| crystal | space group | system | method | remark | energy of substitution [eV] |
|---|---|---|---|---|---|
| Ta3Ru | Pm-3n, #223 | Fe replacing Ru, substituted fraction x = 1/8 | r2SCAN meta-GGA | - | 1.51 |
| ordered RhGe0.75Si0.25 | Pm, #6 | As replacing Ge (site 3 of 3), substituted fraction x = 1/12 | HSE06 hybrid DFT | - | -0.15 |
| Ag3VS3Se | R3m | Mg substituting for Ag, 1 in 12 | DFT (PBEsol) | - | -1.73 |
| Cu2ZnSiSe4 | Pmn21 | Cr substituting for Si, 1 in 4 | vdW-DF2 | doubtful: it includes the strain energy of another functional's geometry | -0.33 |
| K2BaThS4 | P2/m | Sb substituting for S (next to 2 Ba, 3 K and 1 Th), 1 in 16 | r²SCAN+D4 | - | 3.89 |
| BeZnSe2 | P-4m2, #115 | S replacing Se, substituted fraction x = 1/16 | BLYP | doubtful: it includes the strain energy of another functional's geometry | -0.30 |
| Ba2CuZn3Sn4 | C222 | Bi substituting for Sn (site 1 of 3), 1 in 12 | DFT (PBEsol) | - | 0.20 |
| Mg2RuCoSb2 | C2/c, #15 | Cu replacing Co, substituted fraction x = 1/4 | PET-OMat-S (machine-learned potential) | - | 0.35 |
| Ba2YB2O6Cl | P21/m | Lu substituting for Y, 1 in 4 | r2SCAN meta-GGA | - | 0.17 |
| Ga7P6As | R3m | Zn substituting for Ga (site 6 of 7), 1 in 21 | PBEsol+D3(BJ) | doubtful: it includes the strain energy of another functional's geometry | 0.84 |
| scheelite zirconium germanate | - | Re replacing Ge, substituted fraction x = 1/8 | SevenNet-l3i5 (machine-learned potential) | - | 1.91 |
| Cs2Cu2ZrTe4 | C222, #21 | Lu replacing Zr, substituted fraction x = 1/4 | DFT (PBEsol) | - | 0.36 |
| LuCu2O4 | I41/a | Zn substituting for Cu, 1 in 8 | MACE-MPA-0 (machine-learned potential) | - | -1.13 |
| TaNbAsP | P1 | Ge substituting for P (next to 2 Nb and 4 Ta), 1 in 12 | PET-MAD-S 1.6 (machine-learned potential) | - | 1.45 |
| MgCo | Fd-3m, #227 | Cu replacing Co (site 1 of 2), substituted fraction x = 1/12 | HSE06 hybrid DFT | doubtful: the cells may differ in a second way, such as a distortion that only some of them made, so their differences needn't come from the stated change | -1.14 |
| Cs4Cl3Br | Cmmm | Se substituting for Cl (site 2 of 2), 1 in 12 | r2SCAN meta-GGA | - | 3.22 |
| Cr3Si | Pm-3n | Pt substituting for Si, 1 in 8 | PET-OMat-S (machine-learned potential) | - | 1.39 |
| ordered Zr0.5Ti0.5Zn2 | F-43m, #216 | Li replacing Zn, substituted fraction x = 1/16 | DFT (PBEsol) | - | 0.61 |
| Au5AgZn4 | P4/mmm | Sn substituting for Zn (8-fold site), 1 in 16 | r2SCAN meta-GGA | doubtful | 1.15 |
| HfNbTi3C5 | I4mm, #107 | Y replacing Hf, substituted fraction x = 1/5 | HSE06 hybrid DFT | doubtful: it includes the strain energy of another functional's geometry | 2.69 |
| In5Al2Sb7 | Cm, #8 | B replacing Al (site 1 of 2), substituted fraction x = 1/6 | AM05 | doubtful: it includes the strain energy of another functional's geometry | 2.21 |
| CrIr | P-6m2, #187 | Rh replacing Ir, substituted fraction x = 1/18 | PET-MAD-S 1.6 (machine-learned potential) | - | 0.23 |
| L21 TiCu2Al | - | Ag replacing Al, substituted fraction x = 1/8 | r2SCAN meta-GGA | - | 1.11 |
| Sr3ScFe2O9 | P-3m1, #164 | Ba replacing Sr (site 2 of 2), substituted fraction x = 1/9 | r2SCAN meta-GGA | - | 0.31 |